DFT results

Crystal, System, Functional, Remark, "⟨E_seg⟩ per solute atom (from its most stable bulk CoSi2 site, negative if bound) [eV]"
F at the asymmetric 61.9° grain boundary (1 -5 5)/(-7 -1 1) (Σ17) in fluorite CoSi2, "lowest arrangement found, 3.96 solute atoms per nm²", RPBE, not checked against measurements; the solute changed the boundary's structure; a lower structure may exist, -1.85